First-principles data

| compound | symmetry | system | theory | work function [eV] |
|---|---|---|---|---|
| Rh2Pt | I4/mmm | (001) facet, slab thickness = 11.5 Å | hybrid DFT (HSE06) | 5.30 |